With transition-state theory on rev-vdW-DF2//r2SCAN+rVV10, we obtain for the reaction ZnEt2 → ZnEt* + Et* (ZnEt2 = diethylzinc) on amorphous Al2O3 with 7.2 OH per 100 Å² of surface (10 Pa gas pressure, 1.11 nm² cell) (remark: this method missed its lab check on sticking probabilities; a higher saddle may lie on the way; a lower path may exist; one patch of a glass that a learned potential made; other bonds change too; the product can fall back, so it assumes a further step that takes 1 s; the product is barely a minimum; the slab has a lower form; with estimated vibrations) a lg(r_net / s⁻¹) per site, competing pathways excluded, T = 150 °C of -18.9, a lg(r_net / s⁻¹) per site, competing pathways excluded, T = 250 °C of -18.1, a lg(r_net / s⁻¹) per site, competing pathways excluded, T = 350 °C of -17.5 and a lg(r_net / s⁻¹) per site, competing pathways excluded, T = 450 °C of -17.0. With transition-state theory on HSE06-D3(BJ)//r2SCAN+rVV10, we obtain for the reaction O-[C4H12NSi]* + CoCp2 → O-Co(C5H5)* + [C4H12NSi]C5H5 (CoCp2 = bis(cyclopentadienyl)cobalt) at a full inhibitor layer of bis(dimethylamino)dimethylsilane (bound by SiMe2(NMe2)2 + H* → SiC4H12N* + C2H7N; 2.1 per nm²) on amorphous SiO2 with 4.1 OH per nm² (1.45 nm² cell, gas at 10 Pa) (remark: not checked against measurements; from a constrained structure, not a true saddle; its electronic state is in doubt; one patch of a glass that a learned potential made; the final products' energy is unknown; the slab has a lower form; with estimated vibrations) a lg(r_net / s⁻¹) per site, competing pathways excluded, T = 150 °C of -40.0, a lg(r_net / s⁻¹) per site, competing pathways excluded, T = 250 °C of -32.5 and a lg(r_net / s⁻¹) per site, competing pathways excluded, T = 350 °C of -27.4. With transition-state theory on optB88-vdW//r2SCAN+rVV10, we obtain for the reaction Ru(C6H6)(chd) → C12H13Ru* + H* (by C-H scission; Ru(C6H6)(chd) = (benzene)(1,3-cyclohexadiene)ruthenium) at a full inhibitor layer of (dimethylamino)trimethylsilane (bound by SiMe3(NMe2) → SiC5H14N* + ½ H2; 1.9 per nm²) on bare Ru(0001) (1.57 nm² cell, gas at 10 Pa) (remark: not checked against measurements; assumes that the H is carried off; the inhibitors move aside, over an unknown barrier; with estimated vibrations) a lg(r_net / s⁻¹) per site, competing pathways excluded, T = 150 °C of 2.7, a lg(r_net / s⁻¹) per site, competing pathways excluded, T = 250 °C of 2.0 and a lg(r_net / s⁻¹) per site, competing pathways excluded, T = 350 °C of 1.5. Calculations on the reaction Hf(NMe2)4 → HfC8H24N4(H)* (in which the surface's O-H bond parts, with what it took from the surface in brackets; Hf(NMe2)4 = tetrakis(dimethylamido)hafnium) at a full inhibitor layer of 1,2,4-triazole (bound by triazole + OH* → C2H2N3* + H2O; 4.2 per nm²) on amorphous HfO2 with 6.7 OH per 100 Å² of surface (10 Pa gas pressure, 1.19 nm² cell) with transition-state theory on rev-vdW-DF2//r2SCAN+rVV10 (remark: not checked against measurements; one patch of a glass that a learned potential made; the product can fall back, so it assumes a further step that takes 1 s; with estimated vibrations) yield a lg(r_net / s⁻¹) per site, competing pathways excluded, T = 150 °C of -0.7, a lg(r_net / s⁻¹) per site, competing pathways excluded, T = 250 °C of -4.6 and a lg(r_net / s⁻¹) per site, competing pathways excluded, T = 350 °C of -7.2. With transition-state theory on rev-vdW-DF2//r2SCAN+rVV10, we obtain for the reaction N-H* + Hf(NMe2)4 → N-Hf(NMe2)3* + HNMe2 (Hf(NMe2)4 = tetrakis(dimethylamido)hafnium) at a full inhibitor layer of pivalic acid (bound by tBuCOOH + NH2* → C5H9O2* + NH3; 3.4 per nm²) on amorphous Si3N4 surface with 4.3 NH2 nm⁻² and 4.3 NH nm⁻² (10 Pa gas pressure, 1.16 nm² cell) (remark: not checked against measurements; from a constrained structure, not a true saddle; its edge-sharing tetrahedra may be unusually reactive; one patch of a glass that a learned potential made; the final products' energy is unknown; the slab has a lower form; with estimated vibrations) a lg(r_net / s⁻¹) per site, competing pathways excluded, T = 150 °C of -115.9, a lg(r_net / s⁻¹) per site, competing pathways excluded, T = 250 °C of -95.0 and a lg(r_net / s⁻¹) per site, competing pathways excluded, T = 350 °C of -80.8. With transition-state theory on rev-vdW-DF2//r2SCAN+rVV10, we obtain for the reaction HfCl4 → HfCl3* + Cl* at a full inhibitor layer of benzenethiol (bound by PhSH → C6H5* + S* + ½ H2; 2.0 per nm²), less one molecule per cell, on W(110) (clean surface) (10 Pa gas pressure, 1.48 nm² cell) (remark: not checked against measurements; the product can fall back, so it assumes a further step that takes 1 s; with estimated vibrations) a lg(r_net / s⁻¹) per site, competing pathways excluded, T = 150 °C of 3.5, a lg(r_net / s⁻¹) per site, competing pathways excluded, T = 250 °C of 3.0 and a lg(r_net / s⁻¹) per site, competing pathways excluded, T = 350 °C of 2.6. With transition-state theory on optB88-vdW//r2SCAN+rVV10, we obtain for the reaction [C4H9S]* + RuCp2 → C5H5* + [C4H9S]Ru(C5H5) (RuCp2 = bis(cyclopentadienyl)ruthenium) at a full inhibitor layer of butanethiol (bound by BuSH → C4H9S* + ½ H2; 6.1 per nm²) on bare Cu(111) (1.48 nm² cell, gas at 10 Pa) (remark: not checked against measurements; a surface atom is drawn up, over an unknown barrier; an inhibitor lifts off the surface, over an unknown barrier; from a constrained structure, not a true saddle; its electronic state is in doubt; the final products' energy is unknown; with estimated vibrations) a lg(r_net / s⁻¹) per site, competing pathways excluded, T = 150 °C of -51.9, a lg(r_net / s⁻¹) per site, competing pathways excluded, T = 250 °C of -41.9 and a lg(r_net / s⁻¹) per site, competing pathways excluded, T = 350 °C of -35.1. With transition-state theory on rev-vdW-DF2//r2SCAN+rVV10, we obtain for the reaction MoCl5 → MoCl4* + Cl* at a full inhibitor layer of imidazole (bound by imidazole → C3H3N2* + ½ H2; 5.9 per nm²), less one molecule per cell, on bare Mo(110) (1.54 nm² cell, gas at 10 Pa) (remark: not checked against measurements; each molecule is taken to wait as the bound ion; the adsorbed precursor is ionized, so this holds only at about one per cell; the product can fall back, so it assumes a further step that takes 1 s; with estimated vibrations) a lg(r_net / s⁻¹) per site, competing pathways excluded, T = 250 °C of -2.6, a lg(r_net / s⁻¹) per site, competing pathways excluded, T = 400 °C of -2.3 and a lg(r_net / s⁻¹) per site, competing pathways excluded, T = 550 °C of -2.1.